| compound | symmetry | system | theory | scalar surface stress ½ Tr f (positive if tensile) [N/m] |
|---|---|---|---|---|
| MnPd2As | Fm-3m | (100) surface, ending in half a plane of MnAs over 2 Pd | r2SCAN | 1.2 |
| galena (PbS) | - | (210) slab, outermost layer a half-occupied layer of PbS, subsurface PbS | r²SCAN+rVV10 | 0.2 |
| triclinic C5H16Cl2MgO9P2 | P-1, no. 2 | (001) slab, outermost layer H, subsurface a half-occupied layer of H and H | r²SCAN+rVV10 | 0.0 |
| monoclinic BiTeSe3 | P2_1/m, no. 11 | (102) slab, outermost layer Te, subsurface BiSe | r²SCAN+rVV10 | 0.7 |
| monoclinic Y2Ru2Si2C | C2/m, no. 12 | (001) slab, outermost layer a half-occupied layer of C, subsurface Y | r2SCAN | 1.5 |
| orthorhombic Ag3AuF8 | C222, no. 21 | (001) slab, outermost layer a half-occupied layer of AgF2, subsurface Ag | r2SCAN | -1.0 |
| A15 Nb3Ga | Pm-3n, no. 223 | (211) slab, outermost layer Nb, subsurface NbGa | r2SCAN | 1.5 |
| half-Heusler MgCuBi | - | (100) slab, outermost layer a half-occupied layer of Cu, subsurface MgBi | r2SCAN | 0.1 |
| orthorhombic K2GeAs2 | Ibam, no. 72 | (010) slab, outermost layer K, subsurface As | r²SCAN+rVV10 | 0.3 |
| orthorhombic Zr6ON2 | Pnnm, no. 58 | (001) slab, outermost layer a half-occupied layer of Zr2O, subsurface Zr2N | r2SCAN | 1.2 |
| hexagonal BaZnSn | P6_3/mmc, no. 194 | (10-10) slab, outermost layer Zn (out of ZnSn), subsurface Sn (out of ZnSn) and 2 Ba | r2SCAN | 0.2 |
| orthorhombic Tb2Rh3Sn5 | Cmc2_1, no. 36 | (100) slab, outermost layer Tb2Rh3Sn5, subsurface Tb2Rh3Sn5 | r2SCAN | 2.1 |